rutile TiO2 with 1 Zn for Ti and 1 W for Ti in 16 formula units, lowest arrangement found, stress-free, space group Fmm2, the ideal rutile cell's axes a ≤ b, single domain at 0 K and fixed strain by GGA-PBEsol (remark: the same calculation in r2SCAN+rVV10 missed its lab check; a very soft mode makes the permittivity uncertain along one axis; functionals disagree over twofold along one direction; the cell is polar, so this may be a frozen ferroelectric's response; its symmetry isn't settled; undoped rutile TiO2 comes out much too soft) -> lower bound on the mean static permittivity 800, lower bound on the static permittivity along a 940, lower bound on the static permittivity along b 940, static permittivity along c 630